Computed values

crystal  case  theory  remark  E_vac at the face with positive polarisation charge referenced to E_vac at the face with negative polarisation charge [eV]
freestanding (011)-oriented Hf0.5Zr0.5O2 thin film 12 cation layers thick, cut from the ferroelectric orthorhombic Pca2_1 phase  3 H2O adsorbed per side and 1 H⁺ moved to the negative side from the positive side for every 37 Å², alternately stacked Hf and Zr planes, polar direction parallel to c  LDA on r²SCAN+rVV10 geometries  not checked against measurements; some molecules are loosely bound and turn easily; sensitive to the arrangement of H  -0.60